In4BiTe2 (space group I41/amd), (301) surface by r2SCAN+rVV10 (remark: perhaps lowered by a distortion) -> surface energy 0.38 J/m²
Al1 O12 Re3(100) surface (space group #206) by DFT (r2SCAN) -> surface energy 1.19 J/m²
Hg2 O5 Re1(101) surface (space group #2) by DFT (r2SCAN) -> surface energy 0.22 J/m²
Al1 Ga3 La2 N6(010) surface (space group #1) by DFT (r2SCAN) -> surface energy 1.27 J/m²
Cu2 Ga1 In1 O4(11-20) surface (space group #164) by r2SCAN+rVV10 -> surface energy 1.06 J/m²
scheelite-type SrMoO4 (space group I41/a), (101) surface by DFT (r2SCAN) -> surface energy 0.65 J/m²
CaAg2S2 (space group P-3m1), (01-11) surface by DFT (r2SCAN) -> surface energy 0.39 J/m²
Ca2 Cu6 Mg2 Zn9(01-12) surface (space group #166) by DFT (r2SCAN) (remark: perhaps lowered by a distortion) -> surface energy 1.08 J/m²
Cd3 Se4 Te1 Zn2(010) surface (space group #44) by r2SCAN+rVV10 -> surface energy 0.45 J/m²
Zr(11-23) surface (space group #166) by r2SCAN+D4 -> surface energy 1.81 J/m² [experiment: Zr (α (hcp), P63/mmc): mean surface energy 1.9 J/m²]
BPH4 (space group Amm2), (021) surface by r2SCAN+rVV10 -> surface energy 0.21 J/m²
As1 O4 P1(11-23) surface (space group #146) by r2SCAN+rVV10 (remark: perhaps lowered by a distortion) -> surface energy 0.66 J/m²
Ge1 Hg1 K2 Te6 Zn2(112) surface (space group #15) by r2SCAN+rVV10 -> surface energy 0.31 J/m²
wurtzite CdS (space group P63mc), (21-30) surface by r2SCAN+rVV10 -> surface energy 0.55 J/m²
Be1 S3 Si1(101) surface (space group #136) by DFT (r2SCAN) -> surface energy 0.28 J/m²
As9 Si13(101) surface (space group #10) by DFT (r2SCAN) -> surface energy 0.23 J/m²
chalcopyrite ZnGeSb2(001) surface by r2SCAN+rVV10 (remark: may be polar) -> surface energy 0.77 J/m²
Ag3TaS4 (space group Pmn21), (010) surface by r2SCAN+rVV10 -> surface energy 0.27 J/m²
Mo2 N4 Nb1 Ta2 W1(001) surface (space group #38) by DFT-PBEsol -> surface energy 1.44 J/m²
B6 Mo1 W2(010) surface (space group #63) by DFT (r2SCAN) -> surface energy 3.16 J/m²
Al1 Ge4 In1 Na2(111) surface (space group #9) by r2SCAN+rVV10 (remark: perhaps lowered by a distortion) -> surface energy 0.78 J/m²
Ca1 Li1 O1(101) surface (space group #131) by DFT (r2SCAN) (remark: perhaps lowered by a distortion) -> surface energy 0.33 J/m²
Cu3 Sb1 Sn2(11-23) surface (space group #194) by r2SCAN+rVV10 -> surface energy 1.03 J/m²
ordered Ta0.5Nb0.5Co3(100) surface (space group #225) by DFT (r2SCAN) -> surface energy 2.63 J/m²
rock-salt PbS(311) surface by DFT (r2SCAN) -> surface energy 0.32 J/m²
GaAs3 (space group R3m), (10-14) surface by r2SCAN+rVV10 -> surface energy 0.40 J/m²
Cs1 P2 S6 Sc1(0001) surface (space group #149), another cut by r2SCAN+rVV10 (remark: may be polar) -> surface energy 0.53 J/m²
A-site-ordered quadruple perovskite PbHg3Ti4O12(110) surface (space group #204) by DFT (r2SCAN) -> surface energy 0.96 J/m²
As2 Be4 Se3 Si1(101) surface (space group #119) by DFT (r2SCAN) (remark: may be polar) -> surface energy 0.82 J/m²
Al2 La3 O7(102) surface (space group #139) by r2SCAN+rVV10 -> surface energy 1.60 J/m²
Cd1 Li8 Mg3 Si4 Te16(110) surface (space group #81) by DFT (r2SCAN) -> surface energy 0.40 J/m²
Cs8 Ga27 Sb19(12-32) surface (space group #146) by r2SCAN+rVV10 -> surface energy 0.66 J/m²